Computed values

Formula, Symmetry, Functional, Remark, Formation energy [eV per atom]
MgAl2GeO6, "R-3, #148", r2SCAN, -, -2.82
In7N2PAs4, Imm2, r2SCAN, -, -0.17
Cr4NiGaC2, "P-6m2, #187", LDA, doubtful: it includes the strain energy of another functional's geometry, -0.07
C4H10S, P1, r2SCAN+D3(BJ), -, -0.20